DFT results

Compound  Space group  System  Method  Computed largest energy gap near the Fermi level [eV]  Computed highest occupied to lowest unoccupied eigenvalue gap [eV]  experimental value
tetragonal KAg2VO4  I-42m, #121  neutral vanadium-site vacancy, 32-atom cell  DFT (LDA)  0.762  0.000  -
trigonal HfTi2SnS8  P3m1, #156  As-for-S substitution (site 6 of 8), 1 in 24  HSE06+D3(BJ)  0.262  0.000  -
chalcopyrite CuInSe2  I-42d  Hf substituting for In, 1 in 8  hybrid DFT (HSE06)  0.910  0.000  undoped CuInSe2 (I-42d): band gap 1.0 eV
CaAl2S2Se2  Cccm  neutral Se vacancy, 56-atom cell  hybrid DFT (HSE06)  2.991  2.991  -